Simulation summary

crystal & space group & system & functional & defect formation energy [eV] \\
\hline
Ni4Ti3Ge2Si2 & No. 12 & neutral missing Si atom (VSi), 33-atom cell, from the pure elements & r2SCAN & 3.18 \\